Computed values

* m-zirconia, (Cl_{O}–Sc_{Zr}) defect complex, charge +1, spin 1/2, on the O site with 3 Zr at a mean 2.09 Å, about C1 symmetry, nucleus: Cl with 3 O at 2.40 to 2.73 Å, 1 Sc at 2.41 Å and 3 Zr at 2.54 to 3.09 Å, part of the defect, 2.4 Å from the atom with the most spin: PBEsol on HSE06 geometries (remark: this charge is never the stable one; the sign means little, as η is near 1) ³⁵Cl NQCC -18.9 MHz